{"compound": "AsBaCaLuO6", "space_group": "No. 131", "system": "(001)-plane biaxial strain: -1%", "method": "DFT (PBE)", "V/N [Å^3/atom]": 12.9}
{"compound": "GeHfNi", "space_group": "No. 216", "method": "DFT (PBEsol)", "K_0 [GPa]": 159}
{"compound": "α-Mg2O4Si", "method": "HSE06@PBE", "computed minimum direct energy gap [eV]": 6.736, "measured": "optical gap = 7.5 eV (forsterite, single crystal, onset of absorption, possibly excitonic, band gap may be higher, optical transmission)"}
{"compound": "Al2GaInO6", "space_group": "No. 146", "method": "MACE-MPA-0 (machine-learned potential)", "lowest zone-centre optic mode frequency (negative when imaginary) [cm-1]": 159.8}
{"compound": "PtS5SeSn2", "space_group": "No. 8", "system": "(100)-plane biaxial strain: +3%", "method": "SevenNet-0+D3(BJ) (machine-learned potential)", "V/N [Å^3/atom]": 21.7}
{"compound": "Al2LaLuO6", "space_group": "No. 164", "method": "DFT (PBE)", "Hill-averaged shear modulus G_H [GPa]": 62.76, "modulus of elasticity (Hill average) [GPa]": 166.5, "elastic tensor component C11 [GPa]": 200.2, "elastic tensor component C12 [GPa]": 119.0, "elastic tensor component C13 [GPa]": 141.4}
{"compound": "Mg3O8Zn5", "space_group": "No. 6", "system": "uniaxial strain ε = -1% along [001]", "method": "DFT-LDA", "CBM effective mass [m_e]": 0.24}
{"compound": "IrNiSi4Ti2", "space_group": "No. 6", "method": "r2SCAN+rVV10", "density of electronic states g(E) within roughly 0.2 eV on either side of the Fermi level [states/eV per atom]": 0.425}
{"compound": "Co3Pd", "space_group": "No. 166", "system": "(0001)-plane biaxial strain: -2.25%", "method": "DFT (PBEsol)", "computed band-gap energy [eV]": 0.00}
{"compound": "C2HfZr", "space_group": "No. 166", "system": "(0001)-plane biaxial strain: +1%", "method": "DFT (PBE)", "density of electronic states g(E) within roughly 0.2 eV on either side of the Fermi level [states/eV per atom]": 0.145, "total energy per atom referenced to zero strain [meV/atom]": 3.959, "mean biaxial stress (tension positive) [GPa]": 4.840}
{"compound": "PbTe2Zn", "system": "2D slab, both in-plane lattice constants changed by -0.5%", "method": "revPBE+D3(BJ)", "total energy per atom referenced to zero strain [meV/atom]": 0.404, "mean normal membrane stress (tension positive) [N/m]": -0.312}
{"compound": "Ge2Ni3PdSi2", "space_group": "No. 6", "method": "DFT (PBEsol)", "unit-cell parameter a [angstrom]": 5.329, "b [angstrom]": 3.401, "c-axis lattice parameter [angstrom]": 5.823, "ρ [g/cm3]": 7.614, "mean nearest-neighbour distance [angstrom]": 2.332, "conventional unit cell angle β [°]": 90.29}